When unstrained BaTiO3 (tetragonal, P4mm) is measured, the smallest direct gap is 3.13 eV (single crystal, 298 K, from k^2 extrapolation, optical absorption edge).
Task: estimate the RS-DDH result for BaTiO3 (Amm2) (+4.5% shear strain between [010] and [001]) (remark: doubtful: the cell may not be fully relaxed).
Answer: computed lowest direct band-gap energy E_dir 4.132 eV

Task: estimate the r2SCAN0 result for ordered In₀.₅Ga₀.₅S₀.₇₅Se₀.₂₅ (R3m, No. 160) (+2% biaxial strain in the (0001) plane).
Answer: computed lowest direct band-gap energy E_dir 2.162 eV